MS1 gives Pb2HfSnO6 (space group Fm-3m) (remark: doubtful) an orientationally averaged effective hole mass (harmonic average) of 0.806 m_e.
HISS predicts that Cu3Se2 (space group R32) (at 16 GPa) has a computed band gap of 0.00 eV.
MACE-MPA-0+D3(BJ) (machine-learned potential) gives ordered Cd0.75Mg0.25S0.75Se0.25 (space group Amm2) (remark: without LO-TO splitting) a highest Γ-point phonon frequency of 308 cm-1.
DFT-r2SCAN predicts that PdNi (space group Cmcm) (ferromagnetically ordered) has an atomic volume of 13.0 Å^3/atom.
revM06 predicts that chalcopyrite CdSiAs2 (-2.25% (100) biaxial strain, out-of-plane dimension fixed) has a computed band gap of 2.88 eV. Experiment gives unstrained CdSiAs2 (chalcopyrite, I-42d) a band gap of 1.55 eV (at Γ).
DFT-r2SCAN predicts that MnFePtCo (space group Imm2) (-3.6% uniaxial strain along [100], other dimensions held) has a magnetization M of 0.00 μ_B/atom.
DFT-HSE06 gives W2Pt4Ni3 (space group C2/m) (uniaxially strained by -1.2% along [100]) a computed band gap of 0.00 eV.
DFT-r2SCAN gives V4CdO10 (space group Amm2) (uniaxially strained by +1.5% along [001]) a magnetization M of 0.13 μ_B/atom.
DFT-HSE06 predicts that HfIr6Sn (space group P4/mmm) has a near-Fermi-level density of states (DOS, window half-width ≈ 0.2 eV) of 0.409 states/eV per atom.
optB88-vdW gives ordered KCd0.5Zn0.5F3 (space group Fm-3m) an E_form of -2.76 eV per atom.
PET-OMat-S (machine-learned potential) predicts that Mn2CoPt (space group P4/mmm) has an E_form of -0.18 eV per atom.
DFT-PBEsol predicts that tetragonal AgInSe2 (uniaxially strained by +1.6% along [001]) has an E_strain of 0.490 meV/atom and an applied uniaxial stress (σ > 0 for tension) of 0.395 GPa.